DFT results

- trigonal tungsten hafnium sulfide (WHfS4) (P3m1), constrained to the WHfSe4 lattice: DFT-PBE calculated band gap 0.00 eV
- hexagonal Ti-Sn compound Ti5Sn3 (P63/mcm), (0001) in-plane biaxial strain of +1.2%: PW91 calculated band gap 0.00 eV
- trigonal Cd4Hg2SSe5 (P3m1), (11-20) in-plane biaxial strain of +0.8%: DFT-PBE calculated band gap 0.00 eV
- monoclinic bismuth scandium nitride (BiScN2) (C2/m): revPBE calculated band gap 0.46 eV